Crystal & Symmetry & experiment & Theory & Shear modulus [GPa] & Young's modulus [GPa] & Poisson ratio & Density [g/cm³] & Hydrostatic bulk modulus [GPa] & Universal anisotropy index \\
\hline
Ba2SiSe2S2 & P21/m & - & r2SCAN+rVV10 & 19.2 & 48.7 & 0.27 & 4.39 & 34.3 & 0.84 \\
Ga3Mg9La & C2/m & - & r²SCAN & 31.9 & 78.2 & 0.23 & 3.35 & 47.9 & 0.18 \\
HgH4TeO6 & Pna21 & - & r2SCAN+rVV10 & 23.4 & 60.7 & 0.30 & 5.61 & 47.3 & 0.51 \\
NaO3 & Imm2 & - & r²SCAN & 12.2 & 32.1 & 0.32 & 2.28 & 26.5 & 1.1 \\
In2Ag2MgBa & P-3m1 & - & r²SCAN & 21.5 & 55.9 & 0.30 & 6.31 & 46.0 & 0.66 \\
MnCr2GeN & Pmm2 & - & r²SCAN & 49.1 & 128 & 0.31 & 6.38 & 110 & 1.7 \\
Sn4PtRhCa2 & Amm2 & - & r²SCAN & 35.0 & 90.6 & 0.29 & 7.83 & 71.0 & 1.0 \\
Sn3Sc9C2 & P-3m1 & - & r²SCAN & 54.0 & 135 & 0.25 & 4.68 & 89.3 & 0.38 \\
MnKH2BP2O9 & P21/c & - & r2SCAN+U & 24.3 & 63.3 & 0.30 & 2.79 & 49.2 & 0.89 \\
Sn3NiCu2S8 & R-3m & Sn3NiCu2S8 (cubic, Fd-3m): density = 4.85 g/cm³ (calculated from X-ray cell) & r²SCAN & 41.4 & 106 & 0.29 & 4.83 & 82.4 & 0.58 \\
CuBaO2Br & Cmcm & - & r²SCAN & 20.1 & 52.6 & 0.31 & 4.74 & 38.4 & 1.8 \\
Mg2ZrRh4Ga & P4/mmm & - & r²SCAN & 79.1 & 205 & 0.29 & 8.61 & 167 & 0.03 \\